crystal  symmetry  case  functional  remark  Cu–host binding energy for a single guest atom [eV]  V(host + one Cu atom) − V(host) [Å³]  change in total cell magnetisation on addition of one copper atom [μB]
Pd5B  P21/c, No. 14  Cu at an interstitial site  DFT (r2SCAN)  -  -2.23  18.1  0.00
Sr2TmGaSe5  Cmc21, No. 36  Cu at an interstitial site  r²SCAN+rVV10  4f moments left out  -1.62  14.8  0.00
TlTb5Te4  I4/m, No. 87  Cu at an interstitial site  r²SCAN+rVV10  4f moments left out  -1.22  10.3  0.00
Pd6B  C2/c, No. 15  Cu at an interstitial site  DFT (r2SCAN)  -  -2.17  18.9  0.00